Formula  Symmetry  Functional  Remark  ΔE_mix vs. I-4m2 Y2VAsO8 and I-4m2 Sc2VAsO8 [meV per atom]
As1 O8 Sc1 V1 Y1  No. 119  WC  doubtful: it includes the strain energy of another functional's geometry  28.75